With DFT-HSE06, we obtain for Pd2AuSn (space group P4/mmm) (remark: without LO-TO splitting) an ω_max(Γ) of 185 cm^-1.

With DFT-r2SCAN, we obtain for Mo3Mg (space group Pm-3n) a Voigt-Reuss-Hill Poisson ratio ν_VRH of 0.318, a longitudinal wave speed c_L in a polycrystal of 6.137 km/s, a transverse acoustic velocity v_T in polycrystalline form of 3.170 km/s and an elastic Debye temperature θ_D of 421.4 K.

Calculations on HfZrIr2Co2Cd2 (space group P-4m2) with MACE-MPA-0 (machine-learned potential) (remark: without LO-TO splitting) yield an ω_max(Γ) of 205 cm^-1.

Calculations on Hg4 Pb1 S3 Se2 (space group I4mm, No. 107) with WC yield a DOS within ~0.2 eV of E_F of 0.300 states/eV per atom.

With rev-vdW-DF2, we obtain for Ga1 In7 S4 Se4 (space group P3m1, No. 156) (+1.5% uniaxial strain along [0001], other dimensions held) a m_h* (harmonic average over directions) of 0.226 mₑ, an E_strained − E_unstrained of 0.528 meV per atom and a uniaxial normal stress (compression negative) of 0.461 GPa.

With DFT-PBEsol, we obtain for Al6 As8 Ga1 In1 (space group Cm, No. 8) a mean atomic volume of 23 Å^3/atom.

Calculations on ZrTaGaC (space group P3m1) with MACE-MPA-0 (machine-learned potential) yield a lowest zone-center optical phonon frequency (negative if imaginary) of 34.79 cm^-1.

Calculations on Cd2 S1 Se3 Sn1 (space group Cc, No. 9) with DFT-PBEsol yield a heat of formation of -0.4 eV per atom.

With DFT-HSE06, we obtain for Cd2 Mg1 Te4 Zn1 (space group R3m, No. 160) (-0.75% biaxial strain in the (0001) plane) a calculated band-gap energy of 1.7 eV.

With PET-OMat-S (machine-learned potential), we obtain for Bi1 O6 Pb2 Ta1 (space group Pmm2, No. 25) a mean atomic volume of 18 Å^3/atom.

With DFT-r2SCAN, we obtain for Nb1 Pb1 S3 (space group Pm-3m, No. 221) a mean atomic volume of 23 Å^3/atom.

Calculations on Ca1 O9 Sr2 Zr3 (space group Pm, No. 6) with MACE-MPA-0 (machine-learned potential) (remark: without LO-TO splitting) yield an ω_max(Γ) of 737 cm^-1.